At the LDA level, Ta₂O₅(010) surface in No. 65 (13.0 Å film) shows a valence band maximum below the vacuum level of 5.94 eV.

According to LDA, the (11-20) surface of GaAlO3 in R3c (4.9 Å film) has a valence band maximum below the vacuum level of 7.09 eV.

At the PBEsol level, Li₂Ag₂Cl₃Br(112̄0) surface in No. 160 (3.8 Å film) shows a valence band maximum below the vacuum level of 6.43 eV.

At the PBE level, GeSiO₄(001) surface in No. 113 (16.7 Å film) shows a valence band maximum below the vacuum level of 6.34 eV.

At the WC level, GeZrO₄(010) surface in No. 11 (7.4 Å film) shows a valence band maximum below the vacuum level of 7.02 eV.

At the HSE06 level, the (010) surface of monoclinic ZrO2 in P21/c (10.4 Å film) (remark: doubtful: the cell's symmetry or starting geometry may have kept it from a lower structure) shows a valence band maximum below the vacuum level of 4.51 eV.

At the HSE06 level, hexagonal La₂O₃(001) surface in No. 164 (6.0 Å film) shows a valence band maximum below the vacuum level of 6.51 eV.

According to PBE+D3(BJ), the (11-20) surface of MgCdSTe in P3m1 (8.6 Å film) has a valence band maximum below the vacuum level of 5.83 eV.

At the LDA level, a sheet of HfSSe in P3m1 (1 layer) shows a valence band maximum below the vacuum level of 5.95 eV.

According to r2SCAN+D3(BJ), an isolated sheet of Al₂SeS in No. 160 (3 layers) (remark: doubtful) has a valence band maximum below the vacuum level of 5.94 eV.

At the HSE06@PBE level, the (010) surface of Cd3SSeTe in Imm2 (11.1 Å film) shows a valence band maximum below the vacuum level of 5.89 eV.

At the HSE06@PBE level, the (10-10) surface of MgZnSe2 in P63mc (10.8 Å film) shows a valence band maximum below the vacuum level of 6.45 eV.

At the RPBE+U level, the (11-20) surface of MgHgZnS3 in P3m1 (4.0 Å film) shows a valence band maximum below the vacuum level of 6.23 eV.

At the PBEsol level, SrCdF₄(112̄0) surface in No. 166 (5.9 Å film) shows a valence band maximum below the vacuum level of 6.51 eV.

At the LDA level, an isolated sheet of rhombohedral Bi₂Se₃ in No. 166 (2 layers) shows a valence band maximum below the vacuum level of 5.91 eV.

At the r2SCAN level, an isolated sheet of BaCaBi₂S₄F₂ shows a valence band maximum below the vacuum level of 5.40 eV.